Simulation summary

Q: What does transition-state theory on r2SCAN+rVV10 (no better than guessing on published processes) give for the initial uptake of tricarbonyl(1,3-cyclohexadiene)ruthenium after the inhibitor bis(dimethylamino)dimethylsilane (100 Pa; a layer with a one-molecule gap in each cell wherever it stays) on bare Ru(0001) surface relative to amorphous SiO2 with 4.1 OH nm⁻² (precursor at 10 Pa) (remark: this method missed its lab check on sticking probabilities; first steps on ideal surfaces, not a film's selectivity; one patch of a glass that a learned potential made; the limits are for a further step that takes 1 s or no time; the slab has a lower form; this approach missed its lab check on selectivity; uptake on Ru(0001) may be too high; uptake on SiO2 may be too high)?
A: The lower estimate of log10 of the relative uptake rate, Ru(0001) vs. SiO2, at T = 150 °C is 13.5, the lower estimate of log10 of the relative uptake rate, Ru(0001) vs. SiO2, at T = 250 °C is 12.0, the lower estimate of log10 of the relative uptake rate, Ru(0001) vs. SiO2, at T = 350 °C is 11.0, the upper limit of the log10 uptake-rate ratio Ru(0001)/SiO2 at 150 °C is 16.2, the upper limit of the log10 uptake-rate ratio Ru(0001)/SiO2 at 250 °C is 13.9 and the upper limit of the log10 uptake-rate ratio Ru(0001)/SiO2 at 350 °C is 12.2.